Task: estimate the DFT-r2SCAN result for YMg4Au2 (P42/mnm).
Answer: bulk resistivity times mean free path along the axis where the product is largest 17.4 ×10⁻¹⁶ Ω m²

Q: What does DFT-r2SCAN give for orthorhombic barium silicide (No. 62)?
A: The electron effective mass is 0.61 m0.

Task: estimate the DFT-r2SCAN result for the strontium copper phosphide SrCu5P3 (No. 63).
Answer: absorption cross section per particle volume (C_abs/V) for a small sphere immersed in water, 400 to 700 nm 13 μm²/μm³ and absorption cross section per particle volume (C_abs/V) for a small sphere immersed in water, 700 to 1350 nm 11 μm²/μm³

Task: estimate the DFT-r2SCAN result for intermetallic HfMoZn4 (No. 216).
Answer: principal EFG component V_zz at the Hf site 0.00 ×10²¹ V/m², principal EFG component V_zz at the Mo site 0.00 ×10²¹ V/m², principal EFG component V_zz at the Zn site 5.24 ×10²¹ V/m², zinc electric field gradient (EFG) asymmetry parameter 0.00, size of the Zn NMR quadrupolar coupling C_Q 15.5 MHz and highest pure quadrupole resonance frequency of zinc 4.64 MHz

Task: estimate the DFT-r2SCAN result for CaPdAsO6 (No. 149).
Answer: imaginary part of the interband dielectric function at 3 eV 3.5 and imaginary part of the interband dielectric function at 5 eV 4.2

Q: What does r²SCAN+rVV10 give for C8H8Cl2CuNO2 (No. 2)?
A: The size of the Cu NMR quadrupolar coupling C_Q is 37.2 MHz and the highest pure quadrupole resonance frequency of copper is 19.9 MHz.

Task: estimate the r²SCAN+rVV10 result for Cs2Ho2PaS6 (C2/m).
Answer: a-axis hole effective mass 34 m0

Task: estimate the DFT-r2SCAN result for Zr3Rh4Si4 (Immm).
Answer: bulk modulus K 198 GPa

Task: estimate the r²SCAN+rVV10 result for the potassium calcium uranium selenide K2CaUSe4 (No. 10).
Answer: electron effective mass m_n* (density of states) 3.3 m0, effective density of states at the conduction band edge at room temperature 1.5e+20 cm^-3, CB1–CB2 separation within the CBM spin channel 0.18 eV, separation between the spin-up and spin-down conduction band minima 0.93 eV, effective hole mass 1.7 m0 and effective hole mass for density of states calculations 2.3 m0

Task: estimate the r²SCAN+rVV10 result for CsKCa2As2 (P4mm).
Answer: electron effective mass m_n* (density of states) 0.28 m0, effective density of states at the conduction band edge at room temperature 3.6e+18 cm^-3, gap to the next-higher conduction band 0.53 eV, effective hole mass 1.0 m0, effective hole mass for density of states calculations 1.2 m0 and effective density of states in the valence band at room temperature 3.2e+19 cm^-3

Q: What does DFT-r2SCAN give for the zirconium titanium silicide ZrTi2Si (No. 63)?
A: The size of the Ti NMR quadrupolar coupling C_Q is 10.3 MHz, the highest pure quadrupole resonance frequency of titanium is 2.18 MHz, the principal EFG component V_zz at the Si site is -0.54 ×10²¹ V/m² and the silicon electric field gradient (EFG) asymmetry parameter is 0.74.

Task: estimate the DFT-r2SCAN result for intermetallic LaYPd4 (No. 63).
Answer: bulk modulus K 104 GPa

Task: estimate the DFT-r2SCAN result for intermetallic Cu5Zn7In (No. 44).
Answer: color coordinate L* 92, a* -1, CIELAB b* 2 and C*_ab 2

Task: estimate the r²SCAN+rVV10 result for the silver neptunium chloride Ag3NpCl7 (No. 8).
Answer: electron effective mass m_n* (density of states) 5.4 m0, effective density of states at the conduction band edge at room temperature 3.2e+20 cm^-3, CB1–CB2 separation within the CBM spin channel 0.00 eV, separation between the spin-up and spin-down conduction band minima 0.63 eV, effective hole mass 8.7 m0 and effective hole mass for density of states calculations 7.2 m0

Task: estimate the DFT-r2SCAN result for intermetallic In8GaBi2 (No. 71).
Answer: 4p orbital population per Ga atom (occupied states) 1.7, occupied Ga 4p band centre relative to E_F -3.71 eV, 6s orbital population per Bi atom (occupied states) 1.7, occupied Bi 6s band centre relative to E_F -10.68 eV, 6p orbital population per Bi atom (occupied states) 3.1 and occupied Bi 6p band centre relative to E_F -2.67 eV

Q: What does DFT-r2SCAN give for Sc3CBr3 (No. 11)?
A: The minimum Sc–C interatomic distance is 2.17 Å and the minimum Sc–Br interatomic distance is 2.70 Å.

Q: What does DFT-r2SCAN give for intermetallic LaMgAuIn (No. 216)?
A: The color coordinate L* is 81, the a* is 3, the CIELAB b* is 8 and the C*_ab is 9.

Task: estimate the r²SCAN+U+rVV10 result for Rb2CuVCl6 (P-3m1).
Answer: electron effective mass in the ab plane 2.0 m0 and electron effective mass along c 1.2 m0

Task: estimate the r²SCAN+U result for the francium chromium fluoride FrCrF6 (No. 12).
Answer: electron effective mass m_e* at 4° to [101] 15 m0, conduction-band effective mass along b 33 m0 and electron effective mass m_e* at 21° to [10−1] 37 m0

Task: estimate the DFT-r2SCAN result for calcium silicon nitride (CaSiN2) (No. 122).
Answer: electron effective mass 1.70 m0

Task: estimate the DFT-HSE06 result for dysprosium manganite (DyMnO3) (No. 185) (remark: 4f levels left out).
Answer: calculated smallest valence-to-conduction band separation at the same k-point 2.60 eV

Task: estimate the DFT-r2SCAN result for BaReH9 (P63/mmc).
Answer: 5p orbital population per Ba atom (occupied states) 6.0, normalized first moment of the occupied Ba 5p projected density of states about the VBM -10.88 eV, 5d orbital population per Re atom (occupied states) 6.0, normalized first moment of the occupied Re 5d projected density of states about the VBM -1.73 eV, 1s orbital population per H atom (occupied states) 1.2 and normalized first moment of the occupied H 1s projected density of states about the VBM -1.75 eV

Task: estimate the DFT-r2SCAN result for intermetallic SrPt4Au8 (No. 139).
Answer: G 33.0 GPa, Young's modulus 91.9 GPa, Poisson's ratio ν 0.39, density 16.8 g/cc, bulk modulus 140 GPa and universal anisotropy index A^U 2.1

Task: estimate the r²SCAN + SOC result for the potassium sodium indium chloride KNa2InCl4 (No. 10).
Answer: spin-splitting energy ΔE (VB) 0.00 meV, spin-splitting parameter α of the valence band 0.00 eV Å, conduction-band spin splitting 0.00 meV and linear spin-splitting coefficient of the conduction band 0.00 eV Å